Calculated properties

Within r2SCAN+rVV10, RuO4 adsorbed on a full inhibitor layer of trichloro(propyl)silane (bound by Si(nPr)Cl3 + H* → SiC3H7Cl2* + HCl; 2.6 per nm²) on NH₂/NH-terminated amorphous Si₃N₄ (4.3 NH₂/nm², 4.3 NH/nm²) (1.16 nm² of surface per supercell) (remark: not checked against measurements; one patch of a glass that a learned potential made; the slab has a lower form) is found to have an energy of molecular adsorption, with negative values meaning bound of -0.45 eV.